DFT results

Compound; Symmetry; Method; Alloy formation enthalpy from the P2/c parent compounds MgMoO4 and CaMoO4 [meV atom⁻¹]
CaMgMo2O8; No. 3; r2SCAN; 42.22